Calculated properties

Compound  System  Functional  Remark  Quadrupole coupling C_Q of ¹⁷O [MHz]
InGaZnO<sub>4</sub> (amorphous)  O atom (bonded to 2 In and 1 Ga; 3.87 Å from the defect) at an O vacancy holding two H (charge +2; as one H on metal and a hydroxyl; the missing O was bonded to 2 In, 1 Ga and 1 Zn; nearest metals Ga at 2.0 Å, In at 2.2 Å, Zn at 2.5 Å, In at 2.5 Å and Zn at 3.2 Å)  HSE06 on r2SCAN geometries  such values missed their lab check; a learned potential made the glass  4.77